GGA-PBEsol predicts that ordered HgS₀.₂Se₀.₈ (R3m) has a lattice constant a of 4.308 Å, a lattice constant c of 52.81 Å, a density of 7.927 g/cm³, a mean distance to the nearest neighbour of 2.626 Å, a shortest distance from Se to its first shell of neighbours of 2.651 Å and a longest distance from Se to its first shell of neighbours of 2.669 Å.
GGA-PBEsol gives Al1 Ga1 In1 P3 (P3m1) (-2% biaxial strain in the (0001) plane) (remark: doubtful) a mean electronic relative permittivity of 9.887 and a long-wavelength refractive index (mean over directions) of 3.144.
PET-OMAD-S (machine-learned potential) gives ordered PbS₀.₅Se₀.₅ (Pmm2) (+1% uniaxial strain along [010]) (remark: doubtful) an energy relative to the unstrained cell of 1.035 meV/atom and a uniaxial stress, positive in tension of 1.184 GPa.
GGA-PBEsol predicts that Ni5AuSn2 (Amm2) (at 5 GPa) has a volume of 13.1 Å³/atom.
PET-MAD-S 1.6 (machine-learned potential) gives GeSb2Se2Te2 (Imm2) (remark: without LO-TO splitting) a highest zone-center phonon of 223 cm-1.
GGA-PBE predicts that Ag1 Ba1 Mg1 N1 (F4̄3m) has a volume of 22.0 Å³/atom.
GGA-PBEsol gives anti-Ruddlesden-Popper Sr4P2O (I4/mmm) a formation energy of -1.59 eV/atom.
r²SCAN gives Cs4MgNi3F12 (R-3m) a largest spin moment on one atom of 1.760 μB.